Simulation summary

## neutral Ge atom interacting with a neutral Rb atom in vacuum, lowest state found, impact parameter b = 0, vs. E_cm
scalar-relativistic PBE0 results
remark: not checked against measurements
minimum approach distance at an energy of 1 eV: 2.260 Å
minimum approach distance at an energy of 3 eV: 2.033 Å
minimum approach distance at an energy of 10 eV: 1.706 Å
minimum approach distance at an energy of 30 eV: 1.408 Å
minimum approach distance at an energy of 100 eV: 1.094 Å
minimum approach distance at an energy of 300 eV: 0.833 Å

## CC(O)CHCO(ads) → OCCHCO(ads) + C(ads) on Ru(101̄1)
rev-vdW-DF2 results
remark: not checked against measurements
reaction energy for separately adsorbed reactants and products: -0.85 eV

## dissociation of adsorbed Zn(C₂H₅)Cl into adsorbed Zn(C₂H₅) and Cl on Rh(111)
r2SCAN+rVV10//rev-vdW-DF2 results
remark: the same calculation in rev-vdW-DF2 missed its lab check; no saddle, as the path falls straight to the products; the slab's lower magnetic state isn't used; a reactant or product has no intact minimum
E_max of the proposed path vs. gas-phase reactant: -2.14 eV

## amorphous Al₂O₃ film surface with an areal OH density of 7.2/nm², MoO2Cl2 adsorbed on a full inhibitor layer of 1-octanethiol (bound by OctSH + OH* → C8H17S* + H2O; 4.5 per nm²), less one molecule per cell,, in-plane cell area 1.11 nm²
transition-state theory on r2SCAN+rVV10 results
remark: not checked against measurements; one patch of a glass that a learned potential made; the slab has a lower form; with estimated vibrations
Arrhenius E_a for molecular desorption at 400 °C: 0.83 eV
log₁₀ of the Arrhenius prefactor for desorption of the intact molecule, in s⁻¹, at 400 °C: 17.3
decadic logarithm of the molecular desorption rate constant in s⁻¹ at 250 °C: 9.3
decadic logarithm of the molecular desorption rate constant in s⁻¹ at 400 °C: 11.1
decadic logarithm of the molecular desorption rate constant in s⁻¹ at 550 °C: 12.2

## diamond cubic Si [Fd-3m], Se on Si's site next to a vacancy of Si, charge -1, spin 1/2, about Cs symmetry, nucleus: Si with 4 Si at 2.36 Å, 4.05 Å from the atom with the most spin, mean of 2 alike
r2SCAN on HSE06 geometries results
remark: sensitive to the k-mesh; rough, as it's sensitive to the k-mesh; the isotropic part lacks core polarization
²⁹Si a_iso: -15.4 MHz
b(²⁹Si) (A∥ = a + 2b): -2.12 MHz

## gaseous ZrCpMe, name: (cyclopentadienyl)(methyl)zirconium
r2SCAN-D4//ωB97X-D3(BJ) results
remark: the singlet is spin-contaminated, so the true gap is probably about twice this
electronic energy of the singlet state with respect to the triplet state: 0.15 eV

## CdCl2-type cobaltous chloride [R3̄m, No. 166]
optB88-vdW//rev-vdW-DF2 results
remark: open d shells are described poorly without a U; only collinear orders in a small cell were searched
net magnetic moment per f.u.: 0.00 μ_B
maximum magnetic moment on an individual atom: 2.51 μ_B
observed: ordered moment 3.1 μB (rhombohedral, for Co, neutron diffraction)

## gaseous (CH3)2CCHCCH2
ωB97M-V//ωB97X-D3(BJ) results
remark: not checked against measurements
adiabatic electron affinity E_ea: 0.54 eV

## otherwise Cl-terminated Ge(001)-(2×1), reaction GaCl3(g) → GaCl2* + Cl* (dissociative adsorption) at the two atoms of one dimer (bare Ge and bare Ge), in-plane supercell area 2.56 nm²
r2SCAN+rVV10 results
ZPE correction to the reaction energy, separated reactants → product: 0.03 eV

## originally clean (101̄0) surface of β-Si₃N₄ after replacement of 2 N with 3 O per site at a site density of 2.3 nm⁻², 1.32 nm² slab cell
r2SCAN+rVV10 results
remark: a rebuilt layer, which a real surface needn't reach
number of severed backbonds in the slab cell: 3

## InGaZnO4 [P2/m], Ag on Ga's site, Ga and Zn ordered in rows, charge -2, atom: Zn with 5 O at 1.98 to 2.06 Å, 3.1 Å from the defect
PBEsol ΔSCF on r2SCAN geometries results
remark: such values missed their lab check, which had only other elements
ΔE_B(Zn 2p) relative to the perfect crystal: -0.95 eV

## rutile tin(IV) oxide [P4₂/mnm, No. 136], Y incorporated on the Sn sublattice (Y_Sn), charge -1, atom: Sn with 6 O at 2.02 to 2.08 Å, 3.2 Å from the defect
HSE06 ΔSCF on r2SCAN geometries results
remark: such values missed their lab check, which had only other elements
ΔE_B(Sn 3d) relative to the perfect crystal: -0.55 eV